formula & space group & case & method & remark & result \\
\hline
CoC$_2$N$_2$S$_2$ & C2/m, No. 12 & at 2 GPa & rVV10 & doubtful & lowest optical phonon at the zone centre (negative if imaginary) 88.65 cm⁻¹ \\
TiCoSi & P$\bar{6}$2m, No. 189 & +2.4% uniaxial strain along [11-20] & HISS & - & lowest optical phonon at the zone centre (negative if imaginary) 81.15 cm⁻¹ \\
GaAlB$_2$P$_4$ & Pm, No. 6 & - & r2SCAN & - & lowest optical phonon at the zone centre (negative if imaginary) 97.56 cm⁻¹ \\
L12 TiPd$_3$ & - & +1.5% biaxial strain in the (111) plane & HISS & - & lowest optical phonon at the zone centre (negative if imaginary) 102.9 cm⁻¹ \\
trigonal selenium & - & +0.75% uniaxial strain along [1-100] & rVV10 & doubtful: it relaxed to a cell whose proportions differ from the given one's by over 8% & lowest optical phonon at the zone centre (negative if imaginary) 112.8 cm⁻¹ \\
SrOBr & C2/m, No. 12 & at 1.5 GPa & r2SCAN+D3(BJ) & - & lowest optical phonon at the zone centre (negative if imaginary) 71.66 cm⁻¹ \\
calcium squarate & I4$_1$/amd, No. 141 & - & r2SCAN+D3(BJ) & - & lowest optical phonon at the zone centre (negative if imaginary) 56.37 cm⁻¹; mean electronic relative permittivity 2.812; long-wavelength refractive index (mean over directions) 1.677; birefringence (extraordinary less ordinary index) 0.356 \\
CrCo$_5$ & P$\bar{6}$2m, No. 189 & on the lattice of CrIr5 & SevenNet-l3i5 (machine-learned potential) & doubtful: this method may have relaxed the cell to another structure than the given one & lowest optical phonon at the zone centre (negative if imaginary) -71.83 cm⁻¹ \\
KRhSe$_2$ & R3m, No. 160 & +1.5% biaxial strain in the (0001) plane & r2SCAN & - & lowest optical phonon at the zone centre (negative if imaginary) 100.6 cm⁻¹ \\
Mg$_2$Al$_2$O$_5$ & Ima2, No. 46 & - & r2SCAN & - & lowest optical phonon at the zone centre (negative if imaginary) -216.5 cm⁻¹; mean electronic relative permittivity 2.993; long-wavelength refractive index (mean over directions) 1.730 \\
In$_2$Te$_2$BrI & Cm, No. 8 & - & optPBE-vdW & - & lowest optical phonon at the zone centre (negative if imaginary) 21.10 cm⁻¹ \\
YNi$_2$GeAs & I4mm, No. 107 & - & PET-OMat-S (machine-learned potential) & - & lowest optical phonon at the zone centre (negative if imaginary) 64.24 cm⁻¹ \\
Ti$_4$N$_3$ & R$\bar{3}$m, No. 166 & - & PET-MAD-S 1.6 (machine-learned potential) & - & lowest optical phonon at the zone centre (negative if imaginary) 125.3 cm⁻¹ \\
Hf$_3$TiP$_4$ & P3m1, No. 156 & at 5 GPa & PBEsol & - & lowest optical phonon at the zone centre (negative if imaginary) 95.09 cm⁻¹ \\
SrYAl$_4$ & F$\bar{4}$3m, No. 216 & -0.5% biaxial strain in the (110) plane & HSE06 & - & lowest optical phonon at the zone centre (negative if imaginary) 142.8 cm⁻¹ \\
B19 MoRh & Pmma, No. 51 & +3% shear strain between [100] and [001] & r2SCAN & - & lowest optical phonon at the zone centre (negative if imaginary) 105.6 cm⁻¹ \\